Computed values

Compound & Theory & B-Cl bond length to the leaving ligand in the reactant [Å] & Summed Wiberg-Mayer bond order to the departing ligand & Relaxed bond stiffness (inverse compliance) of the bond being cleaved [N/m] & net Bader charge on the leaving group in the reactant [e] & Electronic dissociation energy to unrelaxed fragments [kJ/mol] \\
\hline
gas-phase reaction BCl2(NEt2) → BCl(NEt2) + Cl & PBE0-D3(BJ) & 1.770 & 1.11 & 321 & -0.72 & 507 \\
gas-phase reaction BCl2 → BCl + Cl & PBE0-D3(BJ) & 1.719 & 1.35 & 373 & -0.71 & 375 \\
gas-phase reaction BCl(NH2)2 → B(NH2)2 + Cl & PBE0-D3(BJ) & 1.789 & 1.05 & 306 & -0.74 & 520 \\